At the rev-vdW-DF2 level, the reaction Sc(Me-amd)* → Sc(CH3NC(CH3)NCH2)* + H* on Al/Sc-terminated Al3Sc(111) (Me-amd: N,N'-dimethylacetamidinate) (remark: this method missed its lab check) shows an activation barrier relative to the adsorbed reactant of 0.98 eV. According to r2SCAN+rVV10//rev-vdW-DF2, MoO2Cl2* dissociation to MoOCl2* + O* on O/Mo(321) with an initial coverage of 10.8 O atoms/nm² (cell cross-section 1.11 nm^2) (remark: the same calculation in rev-vdW-DF2 missed its lab check on clean surfaces' barriers; the layer rearranges into a higher form than its reference, and a lower one may exist; an adsorbed state may be short-lived; the barrier may be far too high, as the path may not begin at the reactant's lowest pose; the saddle has no imaginary mode on a rigid slab; an earlier saddle may be higher) has an activation barrier relative to the adsorbed reactant of 0.81 eV. According to RPBE//rev-vdW-DF2, the reaction CH3CH2CH2* → CH3CH2CH* + H* on Rh(211) has an activation barrier relative to the adsorbed reactant of 0.32 eV. According to r2SCAN+rVV10//rev-vdW-DF2, the elementary step NH3* → NH2* + H* on Ru(0001) precovered with 1.3 cyclopentadienyl groups per nm² (cell cross-section 1.59 nm^2) (remark: the same calculation in rev-vdW-DF2 missed its lab check on clean surfaces' barriers) has an activation barrier relative to the adsorbed reactant of 1.24 eV and an activation energy of the reverse reaction from the separately adsorbed products of 1.57 eV. At the rev-vdW-DF2 level, the reaction Ir(MeCp)(chd)* → Ir(cyclo[C(CH2)CHCHCHCH])(chd)* + H* on Ir(111) precovered with 3.7 NH per nm² (1.61 nm² cell, chd: 1,3-cyclohexadiene) (remark: this method missed its lab check on clean surfaces' barriers; the search may have missed a lower arrangement of the layer) shows an activation barrier relative to the adsorbed reactant of 1.11 eV. At the rev-vdW-DF2 level, the reaction Ta((CH3)3CN)(N(CH3)2)(NH3)* → Ta((CH3)3CN)(NH3)* + N(CH3)2* on N-terminated ε-TaN(10-11) (remark: this method missed its lab check) shows an activation barrier relative to the adsorbed reactant of 0.90 eV. At the RPBE//rev-vdW-DF2 level, dissociation of adsorbed CH2N into CH2* and N* on Al-terminated RuAl(100) shows an activation barrier relative to the adsorbed reactant of 1.91 eV. According to rev-vdW-DF2, CH2CC(ads) → CH2C(ads) + C(ads) on Al-terminated Al3Ti(110) (remark: this method missed its lab check; the saddle has no imaginary mode on a rigid slab) has an activation barrier relative to the adsorbed reactant of 1.05 eV. At the RPBE//rev-vdW-DF2 level, the dissociation step *CH2OH → *CH2 + *OH on the (0001) facet of Ti5Si3 terminated by both Si and Ti (remark: its magnetic state may differ from rev-vdW-DF2's; the program warned about an electronic state) shows an activation barrier relative to the adsorbed reactant of 0.14 eV. At the optB88-vdW//rev-vdW-DF2 level, the dissociation of CHC* into CH* and C* on Si-terminated C49 TiSi2(021) (lattice parameters a < c < b) (remark: the same calculation in rev-vdW-DF2 missed its lab check) shows an activation barrier relative to the adsorbed reactant of 0.80 eV. According to RPBE//rev-vdW-DF2, *Mo(HCl)(NH2)Cl → *Mo(NH2)Cl + *HCl on β-Mo2N(001) (Mo/N-terminated) (remark: only an estimate, as no saddle converged) has an activation barrier relative to the adsorbed reactant of 0.13 eV.